Calculated properties

Task: estimate the PET-OMat-S (machine-learned potential) result for Co2FeNi (R-3m).
Answer: heat of formation 0.03 eV atom⁻¹

Task: estimate the r2SCAN meta-GGA result for Ge2PdRu (Pmn2_1).
Answer: heat of formation -0.38 eV atom⁻¹

Q: What does DFT-LDA give for SnCd2Zn3O6 (P3m1) (remark: doubtful: it includes the strain energy of another functional's geometry)?
A: The heat of formation is -1.32 eV atom⁻¹.

Q: What does RPBE give for MoN2Ta (Pmm2)?
A: The heat of formation is -0.57 eV atom⁻¹.

Task: estimate the GGA-PBEsol result for BiPTa2O4Te4 (Cm).
Answer: heat of formation -1.12 eV atom⁻¹

Q: What does PET-OMat-S (machine-learned potential) give for B2NSb (P-6m2) (remark: doubtful: it includes the strain energy of another functional's geometry)?
A: The heat of formation is 1.62 eV atom⁻¹.

Q: What does PET-OMat-S (machine-learned potential) give for LiNa2Te3 (Cmcm)?
A: The heat of formation is -0.69 eV atom⁻¹.

Q: What does DFT-LDA give for C5Pb3 (P3m1) (remark: doubtful: it includes the strain energy of another functional's geometry)?
A: The heat of formation is 1.45 eV atom⁻¹.

Q: What does GGA-PBEsol give for Cu2TiW (P4mm)?
A: The heat of formation is 0.16 eV atom⁻¹.

Task: estimate the MACE-MPA-0 (machine-learned potential) result for ordered Hf0.5Ti0.5Ge (Pmma).
Answer: heat of formation -0.44 eV atom⁻¹

Q: What does GGA-PBEsol give for ordered Sn0.25Ge0.75O2 (C2/m)?
A: The heat of formation is -1.76 eV atom⁻¹.

Task: estimate the SevenNet-l3i5 (machine-learned potential) result for BiFGaIn (P6_3mc) (remark: doubtful: it includes the strain energy of another functional's geometry).
Answer: heat of formation -0.54 eV atom⁻¹